{"compound": "rutile (TiO2)", "system": "aluminum–hydrogen defect pair (Al_{Ti}–H_{i}), charge -1, spin 1/2, about C1 symmetry, nucleus: Ti with 6 O at 1.97 to 2.04 Å, with the most spin", "method": "hybrid DFT (HSE06)", "remark": "not checked against measurements", "e²qQ/h of ⁴⁷Ti [MHz]": 29.9, "EFG asymmetry parameter η": 0.06}